First-principles data

transition state of the second step of aqueous silicon–nitrogen bond cleavage by HF in the silicon nitride model compound SiF3–N(SiH3)2, no further explicit waters, etchant at 1 mol/L, associative path; at this point: Si-N breaks by B3LYP-D4/C-PCM → interatomic distance r(Si-N) for the bond to the departing group 2.761 Å, imaginary frequency magnitude 81 cm^-1
third activated complex formed as the OH⁻ ion breaks the Si–N bond of Si(NH2)3-NH2 (a cluster mimicking silicon nitride) in aqueous solution, 2 further explicit waters, etchant at 1 mol/L, associative path; at this point: Si-N breaks by B3LYP-D4/C-PCM → interatomic distance r(Si-N) for the bond to the departing group 2.725 Å, imaginary frequency magnitude 104 cm^-1